Calculated properties

Compound	Space group	Case	Theory	Remark	²⁹Si isotropic hyperfine coupling constant [MHz]	²⁹Si anisotropic hyperfine parameter b (with A∥ = a + 2b) [MHz]
4H-SiC	P6<sub>3</sub>mc	O interstitial neighboring a Si antisite on the C site, 4H polytype, charge +1, spin 1/2, on the quasi-cubic site of C, about C1 symmetry, nucleus: Si with 1 O at 1.65 Å and 3 C at 1.85 to 1.86 Å, 2.79 Å from the atom with the most spin	DD-PBE0 on HSE06 geometries	this charge is never the stable one; the isotropic part lacks core polarization	-47.4	-5.68
diamond cubic Si	Fd-3m	S on Si's site next to Se on Si's site, charge +1, spin 1/2, about C3v symmetry, nucleus: Si with 4 Si at 2.35 to 2.36 Å, 4.62 Å from the atom with the most spin, mean of 3 alike	HSE06	probably depends on the cell's size; sensitive to the k-mesh; the isotropic part lacks core polarization	-13.3	-0.41